First-principles data

MACE-MPA-0 (machine-learned potential) run on AuIn4 in #68 finished: lowest ω_opt(Γ) (< 0 if imaginary) = 32.30 cm^-1
MACE-MPA-0+D3(BJ) (machine-learned potential) run on ordered InP0.4As0.4Sb0.2 in #44 finished: lowest ω_opt(Γ) (< 0 if imaginary) = 35.72 cm^-1
PET-OMat-S (machine-learned potential) run on ordered LiCl0.75Br0.25 in #166 finished: lowest ω_opt(Γ) (< 0 if imaginary) = 59.29 cm^-1
SevenNet-l3i5 (machine-learned potential) run on Al2CoNi2Ti in #38 (remark: doubtful: it relaxed to a cell whose proportions differ from the given one's by over 8%) finished: lowest ω_opt(Γ) (< 0 if imaginary) = 94.54 cm^-1